Pd8AuSn6 (11-20) in R-3, no. 148, 7.8-Å-thick slab; DFT-HSE06; theoretical band gap: 0.00 eV